First-principles data

* cubic rhenium(VI) oxide (Pm-3m), at: M: r²SCAN, harmonic lowest optical phonon at Γ (negative if imaginary) by r2SCAN 358 cm⁻¹, highest phonon at Γ without the LO shift by r2SCAN 707 cm⁻¹, lowest phonon among the waves that double the cell (negative if imaginary) by r2SCAN 48 cm⁻¹, most imaginary phonon (negative, or 0 if there is none) by r2SCAN 0 cm⁻¹, top of the phonon spectrum by r2SCAN 1005 cm⁻¹, mean phonon frequency by r2SCAN 418 cm⁻¹
* Y2Os3Al7Si2 (Cmcm): a learned potential, at 300 K with vibrations, on a structure that the potential relaxed and DFT didn't volume at 300 K with vibrations by a learned potential 16.29 Å³ per atom
* trigonal InAlSb2 (P3m1): HSE06, on the structure from r²SCAN+rVV10 electronic permittivity in HSE06 11.00
* cubic NaSrTl2 (Fm-3m): DFT (PBEsol) energy of formation -0.3 eV/atom
* M'-LuTaO4 (P2/c): hybrid DFT (HSE06) computed least direct gap 6.12 eV
* trigonal Mg2Al2Se4S (P-3m1): PBEsol, with HSE06's band energies hole mobility in the basal plane 39 cm²/(V s), acoustic phonons' share of the holes' resistance, to the nearest 5% 0.0 %
* ScHfAsTe2 (R3m): r²SCAN+rVV10 computed band gap 0.0 eV
* RbIrPbH6 (F-43m): DFT (PBEsol) density 6.89 g/cm³
* Rb2NaInI6 (Fm-3m): r²SCAN+rVV10 density-of-states mass of the electrons 0.27 mₑ, electron mass in the lightest direction 0.28 mₑ, electron mass in the heaviest direction 0.28 mₑ, electrons' distance to the next band at their edge 2.97 eV, density-of-states mass of the holes 5.09 mₑ, hole mass in the lightest direction 1.25 mₑ
* tetragonal KRh2B2 (I4/mmm), element: K: PBEsol, harmonic lowest optical phonon at Γ (negative if imaginary) by PBEsol 78 cm⁻¹, highest phonon at Γ without the LO shift by PBEsol 562 cm⁻¹, lowest phonon among the waves that double the cell (negative if imaginary) by PBEsol 30 cm⁻¹, most imaginary phonon (negative, or 0 if there is none) by PBEsol 0 cm⁻¹, top of the phonon spectrum by PBEsol 714 cm⁻¹, mean phonon frequency by PBEsol 302 cm⁻¹
* Ca2Cu (I4/mmm): DFT (r2SCAN) energy of formation 0.0 eV/atom
* trigonal Mg2CdP2 (P-3m1): DFT (r2SCAN) volume 20 Å³/atom
* melilite-type distrontium zinc disilicate: DFT (r2SCAN) hole mass in the heaviest direction 3.60 mₑ, holes' distance to the next band at their edge 0.43 eV, electrons' least distance to the next band, among the states near their edge 1.86 eV, holes' least distance to the next band, among the states near their edge 0.14 eV, distance from the electrons' edge to the other spin's 0.00 eV, distance from the holes' edge to the other spin's 0.00 eV
* rhombohedral K2RhInH6 (R-3m): a calculation of effective masses (r²SCAN on HSE06's structure, without spin-orbit coupling) distance from the holes' edge to the other spin's 0.00 eV, mean mass of the heavier carrier in r2SCAN 0.73 mₑ
* cubic La3NiCl3 (Pm-3m): r²SCAN+rVV10 density 4.84 g/cm³, cohesive energy 4.80 eV/atom, states at Fermi level 1.146 per eV per atom
* cubic Hf3N4 (I-43d), temperature: 300, bands: hse06, carriers: electrons, doping: 19: AMSET (r²SCAN's bands fitted to HSE06's, with spin-orbit coupling) share of polar phonons in the pure crystal's scattering of electrons at 300 K 95 %, rate at which polar phonons scatter electrons in the pure crystal at 300 K 13.5 per ps, conductivity with 10¹⁹ electrons per cm³ at 300 K by AMSET 469 S/cm, Seebeck coefficient with 10¹⁹ electrons per cm³ at 300 K by AMSET -188 μV/K